First-principles data

Within r2SCAN+rVV10, a slab model of the monoclinic Hf0.5Zr0.5O2 (001) surface (P21/c, free-standing, 6 cation layers) (Hf and Zr in alternate planes, 2×1 cell, bare, doped with 2 N for O and 1 O vacancy per 53 Å² cell, dopants in the middle layers) (remark: not checked against measurements; the doped film is only metastable; its sign can depend on which middle layer the dopants took) is found to have a doping-induced change in the vacuum-level step (face with the higher undoped vacuum level minus face with the lower) of 0.31 eV.
Within LDA on r2SCAN+rVV10 geometries, a slab model of the monoclinic Hf0.5Zr0.5O2 (-111) surface (P21/c, free-standing, 6 cation layers) (Hf and Zr in alternate planes, with 2 H2O taken up on each face, doped with 1 La for Hf and 1 interstitial H per 44 Å² cell, dopants in the middle layers) (remark: not checked against measurements; sensitive to the arrangement of H; its sign can depend on which middle layer the dopants took) is found to have a doping-induced change in the vacuum-level step (face with the higher undoped vacuum level minus face with the lower) of -0.63 eV.
Within r2SCAN on r2SCAN+rVV10 geometries, a (0001) slab in vacuum with 7 cation layers cleaved from bulk wurtzite AlN (space group P6_3mc) (2×2 cell, with 3 × (OH⁻ added on the positive face and H⁺ added on the negative face), doped with 1 In for Al per 33 Å² cell, dopants in the outermost cation layer at the polarization's negative face) (remark: not checked against measurements; sensitive to the arrangement of H) is found to have a vacuum-level offset of the doped film minus that of the undoped film (positively polarized surface relative to negatively polarized surface) of 0.01 eV.
Within r2SCAN+rVV10, a free-standing (0001) film of 7 cation layers cut from wurtzite (P63mc) AlN (2×2 cell, with 3 × (OH⁻ added on the positive face and H⁺ added on the negative face), doped with 1 Lu for Al per 33 Å² cell, dopants in the outermost cation layer at the polarization's positive face) (remark: not checked against measurements; includes a lasting rearrangement of the host; sensitive to the arrangement of H) is found to have a vacuum-level offset of the doped film minus that of the undoped film (positively polarized surface relative to negatively polarized surface) of -0.24 eV.
a (0001) slab in vacuum with 7 cation layers cleaved from bulk wurtzite ZnO (space group P6_3mc) (2×2 cell, with 2 × (OH⁻ added on the positive face and H⁺ added on the negative face), doped with 1 In for Zn and 1 N for O per 36 Å² cell, dopants in the outermost cation layer at the polarization's negative face) was studied in r2SCAN+rVV10 (remark: not checked against measurements; sensitive to the arrangement of H), where its vacuum-level offset of the doped film minus that of the undoped film (positively polarized surface relative to negatively polarized surface) equals -0.39 eV.
a freestanding (101)-oriented tetragonal ZrO2 (P42/nmc) thin film with a thickness of 6 cation layers (indexed on a 3.6 × 3.6 × 5.2 Å cell, with 2 H2O taken up on each face, doped with 1 Sr for Zr and 1 O vacancy per 45 Å² cell, dopants in the outermost cation layer) was studied in LDA on r2SCAN+rVV10 geometries (remark: not checked against measurements; sensitive to the arrangement of H), where its dopant-induced shift in the vacuum-level step ΔE_vac (dopant side minus far side) equals -1.08 eV.
an unsupported 6-cation-layer (001) slab cleaved from ferroelectric o-ZrO2 (Pca21) (polar axis c, 1×2 cell, with 2 × (OH⁻ added on the positive face and H⁺ added on the negative face), doped with 1 Ta for Zr and 1 N for O per 53 Å² cell, dopants in the outermost cation layer at the polarization's negative face) was studied in PBEsol on r2SCAN+rVV10 geometries (remark: not checked against measurements; sensitive to the arrangement of H), where its vacuum-level offset of the doped film minus that of the undoped film (positively polarized surface relative to negatively polarized surface) equals -1.11 eV.
Within PBEsol on r2SCAN+rVV10 geometries, a free-standing (0001) film of 7 cation layers cut from wurtzite (P63mc) GaN (2×2 cell, with 3 × (OH⁻ added on the positive face and H⁺ added on the negative face), doped with 1 Y for Ga per 35 Å² cell, dopants in the outermost cation layer at the polarization's negative face) (remark: not checked against measurements; sensitive to the arrangement of H) is found to have a vacuum-level offset of the doped film minus that of the undoped film (positively polarized surface relative to negatively polarized surface) of -0.33 eV.